{"formula": "CuNiO2 (copper nickel oxide)", "sg": "Cmme", "xc": "r²SCAN+U", "ρ [g/cm^3]": 6.81, "E_compound − E_competing phases [meV/atom]": 61}
{"formula": "MoO3(SeO2)(NO2)", "sg": "I4cm", "xc": "r²SCAN+rVV10", "formation enthalpy [eV atom⁻¹]": -0.9}